DFT results

According to PBEsol, the (100) face of orthorhombic lanthanum titanium trioxide (8.4-Å-thick slab) (remark: doubtful: this method may have relaxed the cell to another structure than the given one) has a work function of 2.73 eV.
According to HSE06, the (001) face of ZrTiN2 (I4_1/amd, No. 141) (4.4-Å-thick slab) (remark: doubtful) has a work function of 2.28 eV.
According to HSE06, the (10-10) surface of Hf3Cu4Si2 (P-62m) (21.6 Å film) has a work function of 3.44 eV.
At the r2SCAN level, a (10-10) film of Zr3RhCo2Ga3 (slab thickness of about 12 Å, indexed in the ordered cell, Co atoms nearest the surface replaced with Fe) shows a work function of 4.03 eV.